Simulation summary

At the HSE06+D3 level, RbInIBr [Pnma] shows an energy of formation of -1.18 eV per atom.
According to DFT-r2SCAN, orthorhombic LaIrTe [Pnma] has an energy of formation of -1.07 eV per atom.
At the DFT-r2SCAN level, hexagonal PbTiO3 [P6_3mc] shows an energy of formation of -2.36 eV per atom. Experiment gives PbTiO3 (P4mm) a formation enthalpy of -1195 kJ/mol, or -2.4765 eV/atom (298 K).
According to DFT-r2SCAN, tetragonal BaPd2Al2 [P4/nmm] has an energy of formation of -0.69 eV per atom.
At the r2SCAN+U level, monoclinic WBO3 [C2/c] shows an energy of formation of -2.09 eV per atom.
At the DFT-r2SCAN level, monoclinic Ca2TaNbN4 [P2/m] shows an energy of formation of -1.41 eV per atom.
At the DFT-r2SCAN level, θ-Al2O3 [C2/m] shows an energy of formation of -3.29 eV per atom. In experiments on Al2O3 (rhombohedral, R-3c), the formation enthalpy is -3.4735 eV/atom (298 K).
According to r2SCAN+rVV10, monoclinic Ni2RuIr2 [C2/m] has an energy of formation of 0.04 eV per atom.
At the HSE06+D3 level, orthorhombic GeSe shows an energy of formation of -0.27 eV per atom. As measured, it has a formation enthalpy of -50.3 kJ/mol (298.15 K).
At the r2SCAN+rVV10 level, cubic CsHgBr3 [Pm-3m] shows an energy of formation of -1.17 eV per atom.
At the DFT-r2SCAN level, orthorhombic Co2Pt [Immm] shows an energy of formation of -0.05 eV per atom.
According to r2SCAN+U, monoclinic Mn2Ti3GeO12 [C2/m] has an energy of formation of -2.57 eV per atom.